Computed values

Crystal, Space group, Theory, Result
Mg3HfZr2N6, C2/m, DFT (r2SCAN), mean phonon frequency (Mg) 283 cm-1; mean phonon frequency (Hf) 152 cm-1; mean phonon frequency (Zr) 218 cm-1; mean phonon frequency (N) 493 cm-1
GaCrV2O6, R3, r2SCAN+U, mean phonon frequency (Ga) 221 cm-1; mean phonon frequency (Cr) 305 cm-1; mean phonon frequency (V) 295 cm-1; mean phonon frequency (O) 458 cm-1
V2SiO4, Pnma, r2SCAN+U, mean phonon frequency (V) 252 cm-1; mean phonon frequency (Si) 581 cm-1; mean phonon frequency (O) 504 cm-1
BaRhIn2, Cmcm, DFT (r2SCAN), mean phonon frequency (Ba) 81 cm-1; mean phonon frequency (Rh) 107 cm-1; mean phonon frequency (In) 104 cm-1
τ-manganese aluminum, P4/mmm, DFT (r2SCAN), mean phonon frequency (Mn) 198 cm-1; mean phonon frequency (Al) 283 cm-1
AgCuAl2S4, I-42m, DFT (r2SCAN), mean phonon frequency (Ag) 77 cm-1; mean phonon frequency (Cu) 109 cm-1; mean phonon frequency (Al) 317 cm-1; mean phonon frequency (S) 273 cm-1
Y3Ag4InS8, R-3m, r2SCAN+rVV10, mean phonon frequency (Ag) 54 cm-1; mean phonon frequency (Y) 136 cm-1; mean phonon frequency (In) 105 cm-1; mean phonon frequency (S) 213 cm-1
NdAuGe, P63mc, DFT (r2SCAN), mean phonon frequency (Nd) 97 cm-1; mean phonon frequency (Au) 82 cm-1; mean phonon frequency (Ge) 155 cm-1